Computed values

loss of one H atom from adsorbed HCOOH to the Mo(110) surface, leaving HCOO* and H*, at a chlorine precoverage of 5.3 atoms per nm², periodic surface cell of 1.12 square nanometres
functional: rev-vdW-DF2
remark: this method missed its lab check on clean surfaces' barriers; the barrier may be too high, as the path starts above the reactants' lowest state; the layer rearranges into a higher form than its reference, and a lower one may exist
transition-state energy relative to that on the clean surface, both referenced to the gas phase: 0.63 eV

splitting of adsorbed O2 into 2 adsorbed oxygen atoms on the rhodium (111) surface bearing 1.3 acetylacetonate groups per square nanometer, 1.57 nm² cell, acac: acetylacetonate
functional: rev-vdW-DF2
remark: this method missed its lab check on clean surfaces' barriers; the clean surface's value is doubtful; the clean surface's cell may differ in width
transition-state energy relative to that on the clean surface, both referenced to the gas phase: -0.12 eV

reaction Ni(acac)2* → Ni(acac)* + acac* on Al/Ni-terminated NiAl(110) precovered with 2.4 CH3 per nm², 1.64 nm² cell, acac: acetylacetonate
functional: optB88-vdW//rev-vdW-DF2
remark: the same calculation in rev-vdW-DF2 missed its lab check on clean surfaces' barriers; only an estimate, as no saddle converged; the clean surface's value is doubtful; it binds differently on the clean surface
transition-state energy relative to that on the clean surface, both referenced to the gas phase: 0.42 eV

reaction Ru(PhEt)(chd)* + O* → Ru(PhEt)* + cyclo[CH(O)CH2CH2CHCHCH]* on Ru(0001) precovered with 7.5 O per nm², 1.59 nm² cell, PhEt: ethylbenzene, chd: 1,3-cyclohexadiene
functional: r2SCAN+rVV10//rev-vdW-DF2
remark: the same calculation in rev-vdW-DF2 missed its lab check on clean surfaces' barriers; the clean surface's value is doubtful; only an estimate, as no saddle converged; the clean surface's cell may differ in width; it binds differently on the clean surface
transition-state energy relative to that on the clean surface, both referenced to the gas phase: 2.51 eV

reaction Ir(MeCp)(cod)* → Ir(cyclo[C(CH2)CHCHCHCH])(cod)* + H* on Ir(111) precovered with 1.2 (MeCp) per nm², 1.61 nm² cell, cod: 1,5-cyclooctadiene
functional: RPBE//rev-vdW-DF2
remark: it binds differently on the clean surface
transition-state energy relative to that on the clean surface, both referenced to the gas phase: 0.55 eV

the reaction Si2H6* → SiH3SiH2* + H* on Si-terminated CoSi2(111) precovered with 16.1 Si per nm², 1.12 nm² cell
functional: rev-vdW-DF2
remark: this method missed its lab check on clean surfaces' barriers; the clean surface's value is doubtful; it binds differently on the clean surface
transition-state energy relative to that on the clean surface, both referenced to the gas phase: 0.76 eV

reaction Ni(CH2CHCH2)(Cp)* → Ni(CH2CHCH2)* + (Cp)* on Ni/Si-terminated NiSi(111) precovered with 2.6 Si per nm², periodic surface cell of 1.16 square nanometres
functional: optB88-vdW//rev-vdW-DF2
remark: the same calculation in rev-vdW-DF2 missed its lab check on clean surfaces' barriers; the clean surface was searched harder than the layer; DFT didn't follow the whole path; the clean surface's value is doubtful; it binds differently on the clean surface
transition-state energy relative to that on the clean surface, both referenced to the gas phase: 0.50 eV

reaction HF* → F* + H* on Al-terminated θ-CuAl2(001) precovered with 10.9 F per nm², periodic surface cell of 1.46 square nanometres
functional: rev-vdW-DF2
remark: this method missed its lab check on clean surfaces' barriers; the layer has a lower arrangement that the search missed; the barrier may be too high, as the path starts above the reactants' lowest state; the surface itself rearranges; counts from the reactant's rearranged layer; the top may be too high, as its layer is in a higher form than the reactant's; the search may have missed a lower arrangement of the layer; may include a further rebuilding of the surface; the saddle is mainly another motion than the bond's breaking; the clean surface's value is doubtful
transition-state energy relative to that on the clean surface, both referenced to the gas phase: 0.21 eV